Within r2SCAN, copper interstitial near the heterointerface of an amorphous Al$_{2}$O$_{3}$ film on amorphous InGa$_{3}$Zn$_{2}$O$_{8}$ (host a-InGa$_{3}$Zn$_{2}$O$_{8}$, depth from interface 2: 1.0 Å, bonded neighbors: 4 O at q = +3, 2 O at q = +1) (remark: one site in one model; one charge is only metastable; the glass itself may hold the carrier; includes a wider rearrangement of the stack; the defect moves or rebonds away from this site; not converged with the cell's size) is found to have a transition level above valence band of amorphous InGa3Zn2O8 (+2/+1) of 1.72 eV.
substitutional Zn on an Hf site near the amorphous HfO$_{2}$/amorphous InGa$_{3}$Zn$_{2}$O$_{8}$ interface (distance to interface 2 = 0.9 Å, in a-HfO$_{2}$, O coordination number 6) was studied in HSE06 (remark: one site in one model; involves a charge at which the stack's own anions bond to each other; this method missed its lab check), where its transition level above valence band of amorphous InGa3Zn2O8 (0/-2) equals 1.69 eV, its transition level below conduction band of amorphous InGa3Zn2O8 (0/-2) equals 1.17 eV, its transition level above valence band of amorphous HfO2 (0/-2) equals 1.62 eV and its transition level below conduction band of amorphous HfO2 (0/-2) equals 3.93 eV.